Calculated properties

rhombohedral scandium vanadium oxide ScVO₃ (space group R3c) / PBEsol+DMFT / largest long-lived d-shell local moment in the paramagnetic state 1.916 μ_B / maximum short-time (τ = 0) d-shell moment 2.136 μ_B
trigonal iron gallium sulfide Fe₂Ga₂S₅ (space group P-3m1), +1.2% [11-20] uniaxial strain / PBEsol+DMFT (remark: not the ground state) / largest long-lived d-shell local moment in the paramagnetic state 3.770 μ_B / maximum short-time (τ = 0) d-shell moment 3.806 μ_B
rhombohedral yttrium cobalt germanide Y₂Co₃Ge (space group R-3m) / PBEsol+DMFT / largest long-lived d-shell local moment in the paramagnetic state 0.249 μ_B / maximum short-time (τ = 0) d-shell moment 1.446 μ_B / quasiparticle mass enhancement 1.407
tetragonal Ti-Ag-Al compound TiAgAl₅ (space group P4/mmm) / PBEsol+DMFT / largest long-lived d-shell local moment in the paramagnetic state 0.128 μ_B / maximum short-time (τ = 0) d-shell moment 1.662 μ_B / quasiparticle mass enhancement 1.083
tetragonal W-Mo-Pt compound WMoPt₂ (space group I4/mmm), using the WMoRh₂ cell parameters / PBEsol+DMFT / largest long-lived d-shell local moment in the paramagnetic state 0.153 μ_B / maximum short-time (τ = 0) d-shell moment 1.743 μ_B / quasiparticle mass enhancement 1.075
tetragonal titanium ruthenium cobalt phosphide TiRuCoP₂ (space group I-4m2), using the ScRuCoP₂ cell parameters / PBEsol+DMFT / largest long-lived d-shell local moment in the paramagnetic state 0.245 μ_B / maximum short-time (τ = 0) d-shell moment 1.663 μ_B / quasiparticle mass enhancement 1.301
tetragonal Mo-Al compound MoAl₄ (space group I4/m) / PBEsol+DMFT / largest long-lived d-shell local moment in the paramagnetic state 0.193 μ_B / maximum short-time (τ = 0) d-shell moment 1.714 μ_B / quasiparticle mass enhancement 1.101
XA-type Fe₂CoSi, (001) plane strained biaxially by +1.5% / PBEsol+DMFT / largest long-lived d-shell local moment in the paramagnetic state 2.426 μ_B / maximum short-time (τ = 0) d-shell moment 2.665 μ_B
cubic perovskite BaMoO3 (space group Pm-3m), -0.5% uniaxial strain along [001] / PBEsol+DMFT / largest long-lived d-shell local moment in the paramagnetic state 0.576 μ_B / maximum short-time (τ = 0) d-shell moment 1.801 μ_B / quasiparticle mass enhancement 1.599
tetragonal Nb-Al compound Nb₂Al₃ (space group P4/m) / PBEsol+DMFT / largest long-lived d-shell local moment in the paramagnetic state 0.083 μ_B / maximum short-time (τ = 0) d-shell moment 1.722 μ_B / quasiparticle mass enhancement 1.094
trigonal WMo₂S₅Te (space group P3m1) / PBEsol+DMFT / largest long-lived d-shell local moment in the paramagnetic state 0.047 μ_B / maximum short-time (τ = 0) d-shell moment 1.751 μ_B
hexagonal molybdenum monophosphide (MoP) (space group P-6m2) / PBEsol+DMFT / largest long-lived d-shell local moment in the paramagnetic state 0.000 μ_B / maximum short-time (τ = 0) d-shell moment 1.717 μ_B / quasiparticle mass enhancement 1.092
trigonal tin tungsten molybdenum selenide Sn₂WMoSe₈ (space group P3m1), using the Sn₂WMoS₈ cell parameters / PBEsol+DMFT / largest long-lived d-shell local moment in the paramagnetic state 0.000 μ_B / maximum short-time (τ = 0) d-shell moment 1.763 μ_B / quasiparticle mass enhancement 1.003
tetragonal titanium trialuminide (TiAl₃) (space group P4/mmm) / PBEsol+DMFT / largest long-lived d-shell local moment in the paramagnetic state 0.293 μ_B / maximum short-time (τ = 0) d-shell moment 1.677 μ_B / quasiparticle mass enhancement 1.185
Cu3Au-type Mn₃Pt, -1.2% [110] uniaxial strain / PBEsol+DMFT / largest long-lived d-shell local moment in the paramagnetic state 3.799 μ_B / maximum short-time (τ = 0) d-shell moment 3.913 μ_B
FeV (space group Pm-3m), -3% biaxial strain in the (001) plane, other dimensions held / PBEsol+DMFT / largest long-lived d-shell local moment in the paramagnetic state 0.800 μ_B / maximum short-time (τ = 0) d-shell moment 1.893 μ_B / quasiparticle mass enhancement 1.941